Q: What does r2SCAN+rVV10//rev-vdW-DF2 give for the reaction Ni(EtCp)2* → Ni(EtCp)* + (EtCp)* on Al-terminated NiAl(100) (remark: this method puts whole depositions too far uphill)?
A: The reaction energy relative to isolated adsorbed species, without coadsorbate interactions is -3.77 eV.

Q: What does PBEsol ΔSCF on r2SCAN+rVV10 geometries give for a C atom (in C3H9Si; bonded to 3 H and Si; C-Si 1.88 Å) of reacted SiMe3Cl (split into C3H9Si (on O) and Cl (on Y)) on hydroxylated bixbyite Y2O3(111), with 3.1 bridging OH per nm² (coverage 0.52 per nm²) (remark: its lab check passed, but had no case like this; other products may be lower)?
A: The C 1s binding energy (referenced to the vacuum level of the adsorbate-free surface, calibrated to one measured line) is 288.65 eV.

Q: What does HSE06 give for Ir on Ge's site in rutile GeO2 (P42/mnm)?
A: The zero-phonon line energy E_ZPL for capture of an electron by the defect with charge +1 is 2.34 eV, the Franck–Condon relaxation energy on electron trapping by the +1 charge state is 0.74 eV, the average phonon energy for electron capture in charge state +1 is 91 meV, the lower bound to the Huang-Rhys S factor for electron capture at a centre in charge state +1 is 8.1, the classical NMP barrier (e⁻ capture, initial charge state +1) is 0.87 eV and the emission maximum assuming radiative electron capture by a center of charge +1 is 1.60 eV.

Task: estimate the HSE06 on r2SCAN geometries result for an O atom (bonded to 2 In and 2 Ga; to 3 In and 1 Ga without the defect; 2.70 Å from the defect) at interstitial H (charge -1; as H on metal; nearest metals In at 1.8 Å, In at 2.1 Å, Ga at 2.7 Å, In at 3.2 Å and Ga at 3.4 Å) in amorphous oxide of In and Ga in the atomic ratio 1:1 (remark: such values missed their lab check; a learned potential made the glass; usually not the lowest form at this charge; includes a lasting rearrangement of the glass).
Answer: ¹⁷O quadrupolar coupling constant C_Q 2.70 MHz

Q: What does r2SCAN give for an O atom (bonded to 1 In and 2 Ga; 3.20 Å from the defect) at interstitial H (charge -1; as a hydroxyl; nearest metals Ga at 2.4 Å, Ga at 2.7 Å, In at 2.8 Å, In at 3.0 Å and Ga at 3.1 Å) in amorphous In-Ga-Zn-O (In:Ga:Zn = 1:4:1) (remark: not checked against measurements; a learned potential made the glass; metals trap two of the electrons, and in HSE06 such forms are almost never as stable as charge +1; without the cell's charged background, about 0.2 eV higher per unit of positive charge; with the core hole its sign may differ)?
A: The initial-state ΔBE(O 1s) vs. the O mean in the defect-free film is -0.01 eV and the defect-induced initial-state shift in the O 1s binding energy of the same atom is -0.11 eV.

Task: estimate the HSE06 on r2SCAN+rVV10 geometries result for (Ca, Ti) co-doped layered hexagonal AlN with 16.7% Ca and 16.7% Ti on the cation sites, layers held flat (0% biaxial strain relative to the wurtzite phase's (0001) plane, one Al₃₂Ca₈Ti₈N₄₈ SQS cell) (remark: not checked against measurements).
Answer: film energy relative to the wurtzite-type film 336.9 meV per formula unit

Task: estimate the PBEsol result for O diffusion along the Σ27 (115)[1-10] symmetric tilt grain boundary in fcc Cu (remark: the same calculation in r2SCAN missed its lab check).
Answer: E_m of interstitial O along [1-10] 0.37 eV and E_m of interstitial O along [55-2] 1.31 eV

Q: What does r2SCAN+rVV10 give for a 6-atom Nb cluster on TiN(111) capped by 1 ML NH occupying the N sites of the following layer (lowest-energy isomer identified, without surface reaction) (remark: this method missed its lab check; a larger cell may hold a lower, longer shape; rests on an intact structure that is metastable against reacting with the surface; an idealized termination)?
A: The E_b/n relative to isolated adatoms (positive = attractive) is 0.44 eV, the energy cost of splitting off one atom as an isolated adatom is 0.55 eV, the formation energy per atom relative to the bulk metal is 1.92 eV, the mean adsorption energy per atom relative to free atoms (positive = exothermic) is 4.84 eV, the dissociation energy into adsorbed 4-atom and 2-atom clusters is 0.15 eV and the dissociation energy into adsorbed 3-atom and 3-atom clusters is 0.27 eV.

Q: What does r2SCAN+rVV10 give for antipolar orthorhombic (Pbca) HfO2 with Al on 9.38% of the cation sites and P on 9.38% of the cation sites (stress-free, one quasi-random Hf26Al3P3O64 cell) (remark: not checked against measurements)?
A: The smallest pseudocubic lattice constant is 4.933 Å, the length of the middle pseudocubic axis is 5.099 Å and the length of the longest pseudocubic cell edge is 5.183 Å.

Task: estimate the r2SCAN result for Au on Mo's site in amorphous Mo2C (mean over sites) (remark: a learned potential made the glass).
Answer: atoms-in-molecules (AIM) charge on Au -0.82 e, V_Bader(Au) 18.5 Å^3, Au magmom 0 μ_B and nearest-neighbor distance of Au 2.41 Å

Task: estimate the r2SCAN+rVV10 result for the reaction WF6 → WF5* + F* (dissociative adsorption) on clean, OH-free siloxane surface of α-quartz SiO₂(0001) (1.44 nm² surface cell) (remark: this method missed its lab check on barriers; may be largely strain).
Answer: E(TS) − E(adsorbed reactants) 2.54 eV, transition state energy E_TS referenced to the non-interacting reactants 2.26 eV and overall E_a (max. rise from any state to a later state) 2.54 eV

Task: estimate the rev-vdW-DF2 result for the reaction Al(CH3)2Cl* → Al(CH3)Cl* + CH3* on Al/Sc-terminated Al3Sc(111) precovered with 2.5 (MeCp) per nm² (2.03 nm² cell) (remark: the surface itself rearranges; the layer rearranges into a higher form than its reference, and a lower one may exist; may include a further rebuilding of the surface).
Answer: Al-C bond length in the transition state (breaking bond) 2.40 Å, modulus of the imaginary harmonic frequency of the transition structure on a rigid slab 182 cm^-1, net adsorbate charge at the transition state from Bader analysis -1.08 e and zero-point energy correction to the forward activation energy -0.03 eV

Task: estimate the RPBE on r2SCAN geometries result for an extra Zn atom in amorphous Ta75Si25 (relaxed from the largest voids, mean over sites) (remark: the same calculation in r2SCAN missed its lab check; a learned potential made the glass; some hops don't start from their lowest state; single hops understate the barrier to diffusion).
Answer: lowest single-hop migration barrier 0.67 eV and transition-state solution energy for the easiest hop, relative to bulk zinc 1.95 eV

Task: estimate the optB88-vdW//rev-vdW-DF2 result for the surface reaction Al(CH₃)₃* + ZrBr₄* → Al(CH₃)₃Br* + ZrBr₃* on Al-terminated D0_23-ZrAl₃(110) (remark: this method puts whole depositions too far uphill).
Answer: reaction energy relative to isolated adsorbed species, without coadsorbate interactions 0.91 eV

Task: estimate the LAK on r2SCAN geometries result for an O vacancy holding one H (charge 0; as H on metal; the missing O was bonded to 1 Ga and 3 Zn; nearest metals Zn at 1.5 Å, Ga at 2.0 Å, Zn at 2.5 Å, Ga at 3.1 Å and Zn at 3.1 Å) in amorphous In-Ga-Zn-O (In:Ga:Zn = 1:3:6) (remark: not checked against measurements; a learned potential made the glass; this form is never the stable one in HSE06).
Answer: In, Ga and H hyperfine-induced ESR width (SD of the full spectrum about its centre) 93.8 mT, rms EPR linewidth ΔB_rms (whole pattern, In, Ga and H hyperfine structure, top-contributing nucleus left out) 12.5 mT and spin PR (fraction of the ~150-atom supercell) 0.043

Q: What does HSE06 give for Si-site P complexed with H in the vicinity of the interface between SiO₂ and basal-plane 4H-SiC (3.2 Å inside 4H-SiC from interface 1, SiO₂/4H-SiC on the (0001) Si face) (remark: one site in one model; a metastable level; the passivant doesn't stay bonded at the defect; this method missed its lab check)?
A: The E(+2/+1) − E_V in terms of the 4H-SiC valence band edge is 1.35 eV.

Q: What does RPBE ΔSCF on r2SCAN+rVV10 geometries give for a surface Al atom (bonded to 9 Al, and to F of the adsorbate; 0.2 Å above the adsorbate-free surface's top heavy atom) beside reacted hexafluorobutadiene (split into 2 × F (on Al) and C4F4 (on Al)) on bare Al(111) (coverage 0.91 per nm²) (remark: its lab check passed, but had no case like this; other products may be lower)?
A: The Al 2p3/2 core-level binding energy relative to E_F (calibrated against one experimental peak) is 72.88 eV and the Al 2p3/2 CLS relative to the substrate component is 0.23 eV.

Task: estimate the PW6B95-D3(BJ)//ωB97X-D3(BJ) result for the reactant-side complex (gas-phase protolysis, Ta(CH₃)₃Cl₂ + PH₃ → Ta(CH₃)₂(PH₂)Cl₂ + CH₄) (multiplicity = 1) (remark: not checked against measurements).
Answer: relative enthalpy at 298 K (vs. separated reactants) -5.1 kJ/mol

Task: estimate the rev-vdW-DF2 result for Sb substitutional at the S site of freestanding single-layer 1T-ZrS₂ (remark: a lower bound, as the guest's own compounds aren't counted; not checked against measurements).
Answer: defect formation energy in the neutral charge state, Zr-rich limit, elemental solid Sb reference 0.80 eV and defect formation energy in the neutral charge state, S-rich limit, elemental solid Sb reference 3.15 eV

Q: What does transition-state theory with Eckart tunneling on PBE0-D3(BJ)//ωB97X-D3(BJ) give for the gas-phase reaction Hf(N(CH3)2)3Cp + cyclo[CH2SiH2CH2SiH2] → Hf(CH2SiH2CH2SiH2(cyclo[CHCHCHCHCH]))(N(CH3)2)3 (second reactant: a molecular model of a carbosilane ring of two Si; surface modeled: a low-k organosilicate) (remark: not checked against measurements; another of the model's groups binds in the highest saddle, which may lie too low)?
A: The log₁₀ of the second-order rate constant (cm³ molecule⁻¹ s⁻¹) in the infinite-pressure limit at 100 °C is -42.0, the log₁₀ of the second-order rate constant (cm³ molecule⁻¹ s⁻¹) in the infinite-pressure limit at 200 °C is -36.4, the log₁₀ of the second-order rate constant (cm³ molecule⁻¹ s⁻¹) in the infinite-pressure limit at 300 °C is -32.8 and the log₁₀ of the second-order rate constant (cm³ molecule⁻¹ s⁻¹) in the infinite-pressure limit at 400 °C is -30.2.

Q: What does DD-r2SCAN give for a N interstitial defect in ordered Hf₀.₅Zr₀.₅O₂ (Pc, No. 7) (total magnetic moment 0 μB for q = -1 and 1 μB for q = -2) (remark: one charge is never the lowest (negative U); from an extrapolated curve; such barriers missed their lab check, and real ones can be far lower)?
A: The classical e⁻ capture barrier (CCD curve crossing, q_initial = -1) is 0.20 eV and the Marcus barrier for electron capture in charge state -1 is 0.12 eV.

Task: estimate the r2SCAN ΔSCF result for a S–Cu defect pair (S_O–Cuᵢ) in baddeleyite-type hafnia (charge +1, on the O site with 3 Hf at 2.04 to 2.14 Å, atom: S with 1 Cu at 2.20 Å, 5 Hf at 2.41 to 3.16 Å and 5 O at 2.66 to 2.85 Å, part of the defect) (remark: such values missed their lab check, which had only other elements).
Answer: S 2p core-level shift with respect to S_O in the 0 charge state 0.78 eV, initial-state contribution to the S 2p core-level shift relative to substitutional S on the O site in charge state 0 0.84 eV and final-state screening term in ΔE_B(S 2p) relative to S_O(q = 0) -0.06 eV

Task: estimate the r2SCAN+rVV10 result for the band of the O-H stretch of weakly hydrogen-bonded OH bonded to Ga (one mode per cell) at the reacting site after the step O-H* + MoO2Cl2 → O-MoO2Cl* + HCl on OH/H-terminated GaAs(110) (one OH on each surface Ga, one H on each surface As) (1.4 nm² supercell) (remark: the product may have lower forms).
Answer: ν̃_harm 3709 cm^-1 and vibrational wavenumber in the harmonic approximation with hydrogen exchanged for deuterium 2700 cm^-1

Q: What does r2SCAN give for oxygen interstitial (O_i) in a-In-Ga-Zn-O with In:Ga:Zn = 4:2:3 (at a site where it rests at charge 0 as a peroxide ion, with O bonded to In at 2.14 Å, In at 2.25 Å, In at 2.34 Å, and O bonded to In at 2.15 Å) (remark: a learned potential made the glass; not checked against measurements, and a related check on crystals missed; a single hole may be bound too weakly; one site in one model)?
A: The (0/−) level's depth below the conduction band minimum is 0.25 eV and the (0/−) level relative to the valence band maximum is 0.88 eV.

Q: What does r2SCAN+rVV10 give for the reaction In-O + H2 → In-H + H-O of one molecule with one In-O bond in amorphous-phase InGaZnO₄ (site: one bond selected for low TS energy, length: 2.09 Å, attacked In neighbours: 5 O, leaving O neighbours: 1 Zn + 2 In, angles to the bond at O: 93°, 132°) (remark: not checked against measurements; a learned potential made the glass; other bonds change too; the search is unsure in glasses with a metal; includes a lasting rearrangement of the glass)?
A: The pre-reactive complex energy relative to the separated reactants (free molecule and empty glass) is 0.34 eV.

Task: estimate the B3LYP-D4/C-PCM with 12 explicit outer waters result for [Mn(H₂PO₄)₂(H₂O)₄](aq) (octahedral, sextet, ligand bound by 2 phosphoryl O, protonated at phosphoryl O ×4; ligand, in any protonation state: phosphate).
Answer: d_av(Mn–O_phosphoryl) 2.142 Å, mean Mn–O(H2O) bond length 2.257 Å, number of solute–outer water hydrogen bonds with the solute as donor 9 and number of H-bonds accepted by the solute from the outer waters 7

Task: estimate the TASK on r2SCAN geometries result for AlAs (F-43m) with Te on 1.56% of the As sites (3.4×10²⁰ cm⁻³) (periodic array of neutral dopants, at the undoped r2SCAN lattice, no spin-orbit coupling) (remark: the same calculation in HSE06 missed its lab check).
Answer: E_F relative to the VB edge 2.643 eV, optical effective mass of electrons m*_opt 0.358 m0 and bare plasma energy 1.15 eV

Task: estimate the harmonic transition-state theory on optB88-vdW//rev-vdW-DF2 result for the reaction SiH4* → SiH3* + H* on Si-terminated tetragonal WSi2(112) precovered with 7.2 Si per nm² (1.24 nm² cell) (remark: the same calculation in rev-vdW-DF2 missed its lab check on clean surfaces' barriers).
Answer: log10 of the forward rate coefficient in s⁻¹ at 200 °C 3.1, log10 of the forward rate coefficient in s⁻¹ at 300 °C 4.4, log10 of the forward rate coefficient in s⁻¹ at 400 °C 5.4 and log10 γ at 300 °C, γ = reaction probability per gas-surface collision -6.7

Q: What does B3LYP-D4/C-PCM give for the first transition state in the aqueous cleavage of the Si-C bond of Si(OH)2F-CH3 (a cluster model of a low-k organosilicate) by water (helped by ethylenediamine) (3 further explicit waters, etchant at 1 mol/L, associative path; at this point: Si-O forms and 2 H transfers)?
A: The internuclear distance of the scissile Si–C bond to the leaving group is 1.857 Å, the magnitude of the unstable-mode frequency is 146 cm^-1, the forming Si–O bond distance is 2.292 Å and the angle between the forming bond and the leaving-group bond is 83 °.

Task: estimate the HSE06 on r2SCAN geometries result for a Ga atom (bonded to 5 O at 1.88 to 2.08 Å) in amorphous oxide of Ga and Zn in the atomic ratio 1:1 (quenched structure 6, no defects) (remark: such values missed their lab check; a learned potential made the glass).
Answer: gallium-71 quadrupolar coupling C_Q -13.2 MHz

Q: What does HSE06 on r2SCAN geometries give for R3m InGaZnO₄ with 11.1% of the Ga atoms replaced by P (1.4×10²¹ cm⁻³) (ordered uncharged dopants of point symmetry m, crystal with separate gallium and zinc layers, r2SCAN-optimized lattice of the undoped material, spin-orbit effects ignored) (remark: not checked against measurements)?
A: The calculated undoped band-gap energy E_g0 is 2.995 eV.

Task: estimate the PBEsol result for substitutional Ru on Cu sites at the (112)[1-10] symmetric tilt grain boundary of θ-phase CuAl₂ (one segregated atom for every 0.83 nm² of boundary) (remark: not checked against measurements; the fracture surfaces are metastable).
Answer: Rice-Wang strengthening energy per solute atom (positive = strengthening, negative = embrittling), solute left at its as-cleaved site 1.11 eV